- monoclinic YLuCl<sub>2</sub>Br<sub>4</sub> in C2, no. 5: r2SCAN+D3(BJ) heat of formation -2.4 eV/atom
- hexagonal magnesium diboride: BLYP density of electronic states g(E) within roughly 0.4 eV on either side of the Fermi level 0.232 states/eV per atom
- monoclinic LiTlHgTe<sub>2</sub> in C2/m, no. 12: DFT (r2SCAN) conduction-band effective mass 0.21 m_e
- Tl2PtCl6 in Fm-3m, Te substituting for Cl, 1 in 24: DFT (PBEsol) net spin magnetization integrated over the cell 1 μB, largest local magnetic moment (spin contribution) 0.412 μB
- orthorhombic Ta<sub>2</sub>Ge in Pnma, no. 62, Al<sub>Ge</sub> defect, 1 in 8: DFT (r2SCAN) density of electronic states g(E) within roughly 0.4 eV on either side of the Fermi level 0.325 states/eV per atom
- trigonal Sb<sub>2</sub>Se in P-3m1, no. 164, V<sub>Se</sub><sup>0</sup> defect (6-fold site), 36-atom cell, Se-rich: r2SCAN+D3(BJ) ΔE<sub>f</sub> 1.9 eV
- orthorhombic GaAl<sub>2</sub>As<sub>3</sub>(010) in Cmc2<sub>1</sub>, no. 36, 10.4 Å film: DFT (PBEsol) CBM depth below vacuum 4.0 eV
- orthorhombic Hf<sub>2</sub>TiSiGe in Pmc2<sub>1</sub>, no. 26: PET-OMat-S (machine-learned potential) atomic volume 18 Å3/atom
- ZrHgS2 in C2/c: BLYP (remark: doubtful: it includes the strain energy of another functional's geometry) heat of formation -1.2 eV/atom
- V2Se3 in P21/m, Sb substituting for Se (3-fold site), 1 in 18: r2SCAN+SOC density of electronic states g(E) within roughly 0.4 eV on either side of the Fermi level 0.691 states/eV per atom
- triclinic Hf<sub>3</sub>Sb in P1, no. 1, As<sub>Sb</sub> defect, 1 in 8: optB88-vdW (remark: doubtful: it includes the strain energy of another functional's geometry) ΔE<sub>sub</sub> -1.2 eV
- rock-salt tin selenide in Fm-3m, no. 225: MACE-MPA-0 (machine-learned potential) heat of formation -0.4 eV/atom [lab value: SnSe (Pnma): formation enthalpy -88.7 kJ/mol, or -0.46 eV/atom (298.15 K)]